Calculated properties

4H-SiC, substitutional strontium on the silicon site, 4H, Si(k) site, q = -2, defect concentration 1×10²⁰ cm⁻³, free-carrier scattering neglected, directionally averaged by HSE06 (partly with r2SCAN force constants) + T-matrix and Boltzmann transport (remark: the same calculation in r2SCAN missed its lab check on dopants that give free carriers; may not be converged in the phonon mesh; from a small supercell, whose images affect the defect strongly) → κ_lat at room temperature with the defects modeled as pure mass disorder 214 W/m-K
α-Al2O3 [R-3c], Sc on Al's site, neutral, 1e20 defects/cm³, averaged over directions by HSE06 (partly with r2SCAN force constants) + T-matrix and Boltzmann transport (remark: the same calculation in r2SCAN missed its lab check) → κ_lat at room temperature with the defects modeled as pure mass disorder 36.0 W/m-K, κL (300 K, defect IFC perturbation only) 34.4 W/m-K
w-AlN, substitutional iron on the aluminum site, charge state -1, 4 unpaired electrons, free-carrier scattering neglected, defect concentration 1 × 10²⁰ cm⁻³, directionally averaged by HSE06 (partly with r2SCAN force constants) + T-matrix and Boltzmann transport (remark: the same calculation in r2SCAN missed its lab check on dopants that give free carriers; leaves out scattering by the defect's spin or reorientation) → κ_lat at room temperature with the defects modeled as pure mass disorder 227 W/m-K
ZnInGaO4 [R3m], substitutional nitrogen on the oxygen site, ordered configuration, Ga3Zn1-coordinated O site, defect charge -1, 1×10²⁰ defects per cm³, scattering by free carriers not included by HSE06 (partly with r2SCAN force constants) + T-matrix and Boltzmann transport (remark: the same calculation in r2SCAN missed its lab check on dopants that give free carriers; the defect's scattering is probably a little low; the real, disordered material conducts heat much less well) → lattice thermal conductivity perpendicular to the c axis at room temperature 27.2 W/m-K, c-axis lattice thermal conductivity κL at room temperature 18.8 W/m-K
diamond (C), hydrogen interstitial defect, -1 charge state, excluding phonon scattering by free carriers by HSE06 (partly with r2SCAN force constants) + T-matrix and Boltzmann transport (remark: the same calculation in r2SCAN missed its lab check on dopants that give free carriers; from a small supercell, whose images affect the defect strongly) → phononic thermal conductivity at room temperature with 1 × 10¹⁷ defects per cubic centimeter 2610 W/m-K, lattice thermal conductivity at room temperature for a defect concentration of 1 × 10¹⁸ cm⁻³ 2550 W/m-K, lattice thermal conductivity κl (300 K, 1e19 defects/cm³) 2170 W/m-K, lattice thermal conductivity at room temperature for a defect concentration of 1 × 10²⁰ cm⁻³ 1190 W/m-K, κL at room temperature with 1 × 10²¹ defects/cm³ 470 W/m-K
periclase (MgO), fluorine interstitial defect, -1 charge state, 1 × 10²⁰ defects per cm³, excluding phonon scattering by free carriers by HSE06 (partly with r2SCAN force constants) + T-matrix and Boltzmann transport (remark: the same calculation in r2SCAN missed its lab check on dopants that give free carriers; the defect's scattering is probably a little low; may not be converged in the phonon mesh) → lattice thermal conductivity κL at room temperature with the defect modeled as a massless force-constant perturbation 35.0 W/m-K
beta-Ga2O3 [C2/m], P on O's site, threefold (two tetrahedral Ga neighbors) O site, charge -1, P relaxed off the site, no free-carrier scattering, 1e20 defects/cm³, averaged over directions by HSE06 (partly with r2SCAN force constants) + T-matrix and Boltzmann transport (remark: the same calculation in r2SCAN missed its lab check on dopants that give free carriers; the defect's scattering is probably a little low) → lattice thermal conductivity (T = 300 K, boundary mean free path Λb = 20 nm) 4.72 W/m-K, lattice thermal conductivity (T = 300 K, boundary mean free path Λb = 100 nm) 7.10 W/m-K, lattice thermal conductivity (T = 300 K, boundary mean free path Λb = 1000 nm) 10.4 W/m-K
wurtzite GaN [P63mc], substitutional fluorine on the nitrogen site, neutral defect, fluorine relaxed off-site into a vacancy–interstitial-like configuration, averaged over crystal directions by r2SCAN + T-matrix and Boltzmann transport (remark: this method missed its lab check; rough, as an atom is too loosely held to be harmonic) → phononic thermal conductivity at room temperature with 1 × 10¹⁷ defects per cubic centimeter 239 W/m-K, lattice thermal conductivity at room temperature for a defect concentration of 1 × 10¹⁸ cm⁻³ 227 W/m-K, lattice thermal conductivity κl (300 K, 1e19 defects/cm³) 175 W/m-K, lattice thermal conductivity at room temperature for a defect concentration of 1 × 10²⁰ cm⁻³ 76.0 W/m-K
zinc-blende GaAs [F-43m], substitutional germanium on the arsenic site, -1 charge state, 1 × 10²⁰ defects per cm³, excluding phonon scattering by free carriers by PBEsol (partly with r2SCAN force constants) + T-matrix and Boltzmann transport (remark: the same calculation in r2SCAN missed its lab check on dopants that give free carriers; the change in the bonds probably reaches beyond the atoms calculated) → κ_lat at room temperature with the defects modeled as pure mass disorder 35.9 W/m-K
β-Si3N4 [P63/m], substitutional tantalum on the silicon site, defects of charge +1 at 1×10²⁰ cm⁻³, no scattering by free electrons or holes, mean over crystal directions by PBEsol (partly with r2SCAN force constants) + T-matrix and Boltzmann transport (remark: the same calculation in r2SCAN missed its lab check on dopants that give free carriers; this method makes the pure crystal's conductivity far too high) → κ_lat at room temperature with the defects modeled as pure mass disorder 58.9 W/m-K